DFT results

[DFT-r2SCAN] Mo₃GeSi₅ in Imm2, orthorhombic, (010) slab, slab thickness = 19.3 Å: mean nearest-neighbor separation = 2.572 Å, film thickness measured between the outermost atomic centers = 17.69 Å, min. internuclear distance = 2.514 Å
[r2SCAN+D3(BJ)] MoW₃S₈ in Pm, monoclinic, 2D slab, number of layers: 2: mean nearest-neighbor separation = 2.403 Å, thickness d from the bottommost to the topmost atom = 9.325 Å, avg. interlayer spacing = 6.203 Å
[DFT-r2SCAN] RuPtNi2Al2 in P4mm, (110) surface, 3.9 Å film: mean nearest-neighbor separation = 2.450 Å, film thickness measured between the outermost atomic centers = 2.380 Å, min. internuclear distance = 2.378 Å
[DFT-r2SCAN] Sc₄SiPS₂ in I-4m2, tetragonal, (100) slab, slab thickness = 7.9 Å: mean nearest-neighbor separation = 2.589 Å, film thickness measured between the outermost atomic centers = 5.603 Å, min. internuclear distance = 2.512 Å
[DFT-HSE06] GaFrS₂ in C2/c, monoclinic, (001) slab, slab thickness = 10.9 Å: mean nearest-neighbor separation = 2.577 Å, film thickness measured between the outermost atomic centers = 10.01 Å, min. internuclear distance = 2.096 Å
[DFT-r2SCAN] CoIr in R-3m, rhombohedral, (10-11) slab, slab thickness = 9.1 Å (remark: doubtful: the cells may differ in a second way, such as a distortion that only some of them made, so their differences needn't come from the stated change): mean nearest-neighbor separation = 2.478 Å, film thickness measured between the outermost atomic centers = 8.008 Å, min. internuclear distance = 2.405 Å
[DFT-r2SCAN] NbTa₄Ge₃ in I4/mcm, tetragonal, (100) slab, slab thickness = 10.1 Å: mean nearest-neighbor separation = 2.627 Å, film thickness measured between the outermost atomic centers = 9.087 Å, min. internuclear distance = 2.568 Å
[DFT-r2SCAN] In₄Ag in I4/mmm, tetragonal, (110) slab, slab thickness = 9.3 Å: mean nearest-neighbor separation = 3.016 Å, film thickness measured between the outermost atomic centers = 7.610 Å, min. internuclear distance = 2.866 Å
[DFT-r2SCAN] Pd₂MgCa₂ in Immm, orthorhombic, (100) slab, slab thickness = 6.5 Å: mean nearest-neighbor separation = 2.752 Å, film thickness measured between the outermost atomic centers = 4.367 Å, min. internuclear distance = 2.566 Å
[DFT-r2SCAN] CoFe₂Mn in Pmm2, orthorhombic, (110) slab, slab thickness = 7.9 Å: mean nearest-neighbor separation = 2.404 Å, film thickness measured between the outermost atomic centers = 6.988 Å, min. internuclear distance = 2.357 Å
[DFT-r2SCAN] IrHfGe in Pnma, orthorhombic, (100) slab, slab thickness = 6.5 Å: mean nearest-neighbor separation = 2.499 Å, film thickness measured between the outermost atomic centers = 5.380 Å, min. internuclear distance = 2.406 Å
[DFT-PBEsol] AlCo₂Fe₂ in R-3m, rhombohedral, (0001) slab, slab thickness = 12.4 Å: mean nearest-neighbor separation = 2.367 Å, film thickness measured between the outermost atomic centers = 11.14 Å, min. internuclear distance = 2.310 Å